DFT results

- one Mo-for-Al substitution 2.9 Å deep in NiAl(100) with Al termination: rev-vdW-DF2 height of Mo above the clean surface's top atoms -2.80 Å, displacement of Mo from the lattice site 0.06 Å, distance from Mo to the nearest Ni 2.54 Å, distance from Mo to the nearest Al 2.83 Å, Bader charge of Mo 0.30 e, largest displacement of a host atom 0.10 Å